According to ωB97M-V//ωB97X-D3(BJ), the gas-phase dissociation V(NMe2)⁻ → V⁻ + NMe2 (remark: not checked against measurements) has a D(0 K) of 2.99 eV.

According to ωB97M-V//ωB97X-D3(BJ), the reaction BeF⁺(g) → Be(g) + F⁺(g) (remark: not checked against measurements) has a D(0 K) of 14.19 eV.

At the ωB97M-V//ωB97X-D3(BJ) level, the reaction NiCl2(AsH3)⁺(g) → NiCl(AsH3)⁺(g) + Cl(g) (remark: not checked against measurements) shows a D(0 K) of 1.91 eV.

According to ωB97M-V//ωB97X-D3(BJ), the gas-phase dissociation AsH(vinyl)⁻ → As(vinyl) + H⁻ (remark: not checked against measurements) has a D(0 K) of 3.37 eV.

At the ωB97M-V//ωB97X-D3(BJ) level, the gas-phase dissociation BMeCl⁻ → BCl⁻ + CH3 (remark: not checked against measurements) shows a D(0 K) of 3.52 eV.

At the ωB97M-V//ωB97X-D3(BJ) level, the gas-phase dissociation MoHCl4⁻ → MoCl4 + H⁻ (remark: not checked against measurements) shows a D(0 K) of 4.16 eV.

At the ωB97M-V//ωB97X-D3(BJ) level, the gas-phase dissociation CF2=CFCH=CH2⁻ → CH2CHCFCF + F⁻ (parent molecule: 1,1,2-trifluoro-1,3-butadiene) (remark: not checked against measurements) shows a D(0 K) of 2.25 eV.

At the ωB97M-V//ωB97X-D3(BJ) level, the gas-phase dissociation SbH2Ph⁺ → SbH2 + Ph⁺ (remark: not checked against measurements) shows a D(0 K) of 2.53 eV.

According to ωB97M-V//ωB97X-D3(BJ), the gas-phase dissociation SiCpCl⁻ (rearranged) → SiCp⁻ (rearranged) + Cl (remark: not checked against measurements; a ground state's spin is unsure) has a D(0 K) of 4.34 eV.

According to ωB97M-V//ωB97X-D3(BJ), the gas-phase dissociation CoCl2(OH2)⁻ (in loosely held pieces) → CoCl(OH2)⁻ (as loosely held pieces) + Cl (remark: not checked against measurements; a ground state's spin is unsure) has a D(0 K) of 5.27 eV.

At the ωB97M-V//ωB97X-D3(BJ) level, the gas-phase dissociation Si(O)Me⁺ → SiO⁺ + CH3 (remark: not checked against measurements) shows a D(0 K) of 4.26 eV.

According to ωB97M-V//ωB97X-D3(BJ), the gas-phase reaction P(CF3)2⁻ → P(CF3)⁻ + CF3 (remark: not checked against measurements) has a D(0 K) of 3.84 eV.

At the ωB97M-V//ωB97X-D3(BJ) level, removal of one neutral hydrogen atom from gaseous PH2(SiH3)⁻ to leave PH(SiH3)⁻ (remark: not checked against measurements; the ion is at best metastable) shows a D(0 K) of 1.00 eV.

According to ωB97M-V//ωB97X-D3(BJ), the gas-phase dissociation SnMe3(NHtBu)⁻ → SnMe3⁻ + NHtBu (remark: not checked against measurements; the ion is at best metastable) has a D(0 K) of 0.94 eV.

According to ωB97M-V//ωB97X-D3(BJ), the gas-phase dissociation PO2Cl⁻ → POCl + O⁻ (remark: not checked against measurements) has a D(0 K) of 5.41 eV.

According to ωB97M-V//ωB97X-D3(BJ), loss of OH⁺ from gaseous PtO(OH)2⁺ to leave neutral PtO(OH) (remark: not checked against measurements) has a D(0 K) of 5.71 eV.

At the ωB97M-V//ωB97X-D3(BJ) level, the separation of the isolated, weakly bound cluster anion CHClI2⁻ into CClI2 and H⁻ (remark: not checked against measurements) shows a D(0 K) of 4.65 eV.

According to ωB97M-V//ωB97X-D3(BJ), the gas-phase dissociation SiMe3(OEt)⁺ → SiMe2(OEt)⁺ + CH3 (remark: not checked against measurements) has a D(0 K) of 0.67 eV.

According to ωB97M-V//ωB97X-D3(BJ), the gas-phase dissociation BFCl2⁺ → BFCl + Cl⁺ (remark: not checked against measurements) has a D(0 K) of 6.52 eV.

At the ωB97M-V//ωB97X-D3(BJ) level, InHFCl⁺ → Cl⁺ + InHF in the gas phase (remark: not checked against measurements) shows a D(0 K) of 5.95 eV.

At the ωB97M-V//ωB97X-D3(BJ) level, the gas-phase dissociation AlCl2(NMe3)⁺ → AlCl(NMe3)⁺ + Cl (remark: not checked against measurements) shows a D(0 K) of 4.93 eV.

At the ωB97M-V//ωB97X-D3(BJ) level, the gas-phase dissociation TaMe⁻ → Ta⁻ + CH3 (remark: not checked against measurements; an atom's spin-orbit lowering may be too small) shows a D(0 K) of 3.18 eV.

According to ωB97M-V//ωB97X-D3(BJ), the gas-phase dissociation Ni(CO)2(CNMe)⁻ → Ni(CO)(CNMe)⁻ + CO (CNMe: methyl isocyanide) (remark: not checked against measurements; the double hybrid and the other functionals disagree) has a D(0 K) of 1.35 eV.

According to ωB97M-V//ωB97X-D3(BJ), the gas-phase dissociation Ni(CO)2(NMe3)⁺ → Ni(CO)(NMe3) + CO⁺ (remark: not checked against measurements; the double hybrid and the other functionals disagree) has a D(0 K) of 9.12 eV.

According to ωB97M-V//ωB97X-D3(BJ), the gas-phase dissociation Mo(vinyl)F5⁻ → Mo(vinyl)F4 + F⁻ (remark: not checked against measurements) has a D(0 K) of 3.47 eV.

At the ωB97M-V//ωB97X-D3(BJ) level, the gas-phase dissociation SnCl3(OtBu)⁺ → SnCl2(OtBu) + Cl⁺ (remark: not checked against measurements; the ion is at best metastable) shows a D(0 K) of 7.12 eV.

At the ωB97M-V//ωB97X-D3(BJ) level, the reaction RhCl2Br⁺(g) → RhCl2⁺(g) + Br(g) (remark: not checked against measurements; a ground state's spin is unsure) shows a D(0 K) of 1.75 eV.

According to ωB97M-V//ωB97X-D3(BJ), the gas-phase dissociation RhCp(C4H6)⁻ → Rh(C4H6) + Cp⁻ (ligand: butadiene) (remark: not checked against measurements; the ion is at best metastable) has a D(0 K) of 2.26 eV.

At the ωB97M-V//ωB97X-D3(BJ) level, the gas-phase reaction P(SH)2⁻ → P(SH)⁻ + SH (remark: not checked against measurements) shows a D(0 K) of 3.17 eV.

According to ωB97M-V//ωB97X-D3(BJ), gas-phase Li–H bond cleavage in LiH⁻ yielding Li⁻ + H (remark: not checked against measurements; more diffuse functions might bind the anion more) has a D(0 K) of 2.16 eV.

According to ωB97M-V//ωB97X-D3(BJ), the gas-phase dissociation Nb(NMe2)2⁻ → Nb(NMe2) + NMe2⁻ (remark: not checked against measurements) has a D(0 K) of 3.43 eV.

According to ωB97M-V//ωB97X-D3(BJ), the gas-phase dissociation Hf(NMe2)3(NEtMe)⁻ → Hf(NMe2)3 + NEtMe⁻ (remark: not checked against measurements; the ion is at best metastable) has a D(0 K) of 2.88 eV.